DFT results

RhSr$_{2}$ (#225) by r²SCAN → formation energy -0.1 eV atom⁻¹
TaO$_{5}$P (#62), nonmagnetic calculation by r2SCAN+U+rVV10 → formation energy -2.9 eV atom⁻¹
SnRbCl$_{3}$ (#161) by r2SCAN+rVV10 → density 3.25 g cm⁻³, energy relative to competing phases 24 meV per atom, cohesive energy of the solid 3.31 eV atom⁻¹
InGeSe (#166) by a fit to the RPA's screening (on r2SCAN's bands) → inverse screening length 1.16 Å⁻¹
NiCu$_{4}$Se$_{4}$ (#121) by r²SCAN → K$_{0}$ 69 GPa
TaMnCo4 (F-43m) by r²SCAN → shear modulus G 82 GPa, E 217 GPa
Cs2VF5 (Pnma) by r2SCANh → net spin moment 0.0 Bohr magnetons per atom
Ni$_{6}$Th$_{5}$ (#65) by r²SCAN → K$_{0}$ 100 GPa
SrCl$_{2}$F$_{8}$ (#97) by r2SCAN+rVV10 → density 3.03 g cm⁻³, energy relative to competing phases 36 meV per atom, cohesive energy of the solid 2.73 eV atom⁻¹
SnHgK$_{2}$Te$_{4}$ (#121) by r²SCAN → density 5.36 g cm⁻³, energy relative to competing phases -15 meV per atom, cohesive energy of the solid 2.51 eV atom⁻¹
Zn$_{4}$TeSe$_{3}$ (#121) by HSE → calculated smallest valence-to-conduction band separation at the same k-point 2.24 eV
LiCrC$_{2}$O$_{6}$ (#148) by r²SCAN → calculated energy band gap 3.0 eV